Simulation summary

A Pb-for-Ga substitution (PbGa) (site 3 of 3) in Ga3Al4P7 [R3m] (on 1 of 9 sublattice sites) was studied in r²SCAN, where its ΔE_sub equals 2.39 eV.

A neutral vacancy on the Se sublattice (VSe) (next to 2 Al and 1 Ga) in a sheet of Al2InGaSe4 (32-atom simulation cell) was studied in HSE06@PBE (remark: doubtful), where its valence band maximum below the vacuum level equals 5.97 eV.

A neutral H interstitial (H(i)) in Ta2TiC3 [Immm] (30-atom cell, μ_i = μ_i(pure element)) was studied in r²SCAN, where its energy of formation equals 1.96 eV.

Within HSE06, a sheet of Sb2SSeTe [P21/m] (1 layer) is found to have an E_vac − E_CBM of 4.33 eV.

The (001) surface of diamond-cubic Ge [Fd-3m] (13.0 Å film, hydrogen-capped) was studied in HSE06, where its E_vac − E_CBM equals 3.59 eV.

Within r²SCAN, a Pb3C2Ge(11-20) slab [P3m1] (8.0 Å thick layer) (remark: doubtful: it includes the strain energy of another functional's geometry) is found to have a γ_surf of 0.64 J/m2.

A neutral vacancy on the Ga sublattice (VGa) in a sheet of gallium monoselenide (Se-rich environment, 36 atoms per supercell) was studied in MACE-MPA-0+D3(BJ) (machine-learned potential), where its energy of formation equals 1.14 eV.

an In2AlP2As(11-20) slab [P3m1] (8.3 Å thick layer) was studied in PBE, where its average distance from each atom to its closest neighbor equals 2.475 Å, its extent of the slab's atomic coordinates along the surface normal equals 7.220 Å and its closest atom–atom distance equals 2.340 Å.